* Ta₂Al₄C₅ [No. 166]: r2SCAN meta-GGA plasma frequency 2.94 eV, rms band velocity at the Fermi level 5.39 ×10⁵ m/s, product of resistivity and mean free path 32.9 ×10⁻¹⁶ Ω m², ħω_p,min 1.00 eV, largest principal plasma frequency 3.54 eV, ρλ product along the best axis 23.2 ×10⁻¹⁶ Ω m²
* Hf₂Ni₃As₃ [No. 62]: r2SCAN meta-GGA plasma frequency 2.35 eV, rms band velocity at the Fermi level 2.62 ×10⁵ m/s, product of resistivity and mean free path 24.9 ×10⁻¹⁶ Ω m², ħω_p,min 2.18 eV, largest principal plasma frequency 2.64 eV, ρλ product along the best axis 20.2 ×10⁻¹⁶ Ω m²
* Pd₂PtAu₈ [No. 12]: r2SCAN meta-GGA plasma frequency 5.86 eV, rms band velocity at the Fermi level 9.05 ×10⁵ m/s, product of resistivity and mean free path 13.8 ×10⁻¹⁶ Ω m², ħω_p,min 5.44 eV, largest principal plasma frequency 6.51 eV, ρλ product along the best axis 11.7 ×10⁻¹⁶ Ω m²
* TaV₂Mo₂ [No. 166]: r2SCAN meta-GGA plasma frequency 5.10 eV, rms band velocity at the Fermi level 4.31 ×10⁵ m/s, product of resistivity and mean free path 9.23 ×10⁻¹⁶ Ω m², ħω_p,min 5.04 eV, largest principal plasma frequency 5.22 eV, ρλ product along the best axis 9.00 ×10⁻¹⁶ Ω m²
* Ca3Cu6P5 [Pmmn]: r2SCAN meta-GGA plasma frequency 2.95 eV, rms band velocity at the Fermi level 4.18 ×10⁵ m/s, product of resistivity and mean free path 25.5 ×10⁻¹⁶ Ω m², ħω_p,min 1.76 eV, largest principal plasma frequency 3.69 eV, ρλ product along the best axis 16.6 ×10⁻¹⁶ Ω m²
* InTi₄S₈ [No. 216]: r2SCAN meta-GGA plasma frequency 0.36 eV, rms band velocity at the Fermi level 0.97 ×10⁵ m/s, product of resistivity and mean free path 390 ×10⁻¹⁶ Ω m²
* MgFe₂NiC [No. 123]: r2SCAN meta-GGA plasma frequency 2.78 eV, rms band velocity at the Fermi level 3.00 ×10⁵ m/s, product of resistivity and mean free path 20.5 ×10⁻¹⁶ Ω m², ħω_p,min 2.71 eV, largest principal plasma frequency 2.92 eV, ρλ product along the best axis 18.3 ×10⁻¹⁶ Ω m²
* V6CrFe [C2/m]: r2SCAN meta-GGA plasma frequency 3.59 eV, rms band velocity at the Fermi level 2.84 ×10⁵ m/s, product of resistivity and mean free path 11.8 ×10⁻¹⁶ Ω m², ħω_p,min 3.24 eV, largest principal plasma frequency 3.93 eV, ρλ product along the best axis 9.58 ×10⁻¹⁶ Ω m²